YNi, film, in (001) orientation,, ~11 Å thick, outermost Ni replaced by Al / PBEsol / density of electronic states g(E) within roughly 0.2 eV on either side of the Fermi level 0.999 states/eV per atom
TaWMo(010) (Fmm2), 9.2 Å slab / LDA (remark: doubtful: it includes the strain energy of another functional's geometry) / surface formation energy 3.4 J/m²